{"formula": "diamond cubic Si", "case": "interstitial O atom neighboring N at a substitutional site, charge 0, C1 symmetry, local vibrational mode: the 4th highest of 4", "xc": "r2SCAN", "ν_harm(¹⁸O) − ν_harm(¹⁶O) for isotopic substitution of the defect O [1/cm]": -3.5, "ν_harm(¹⁵N) − ν_harm(¹⁴N) for isotopic substitution of the defect N [1/cm]": -1.3}